Computed values

- PbGe4SiTe6 (space group P3m1): r2SCAN+rVV10 net magnetic moment μ 0.00 Bohr magnetons per atom
- CdBa$_2$ (space group I4/mmm, tetragonal): r2SCAN phonon contribution to the resistivity at T = 300 K along the best-conducting axis 37.36 μΩ cm, electrical resistivity anisotropy ratio (max/min) 1.21, phonon-limited resistivity at 77 K from the Ziman formula (r2SCAN) 9.25 μΩ cm, r2SCAN phonon-limited TCR at 300 K 0.34 % per K, τ$_{Drude}$ (300 K, r2SCAN) 10.5 fs, r2SCAN plasma frequency 3.43 eV
- mercurous tungstate (Hg$_2$WO$_4$) (space group C2/c, monoclinic): r2SCAN E$_f$ -1.40 eV/atom [lab value: Hg2WO4 (phase not stated): formation enthalpy -958 kJ/mol (298 K)]
- Nb$_2$PI$_2$ (space group P$\bar{3}$m1, trigonal): r2SCAN+rVV10 net magnetic moment μ 0.00 Bohr magnetons per atom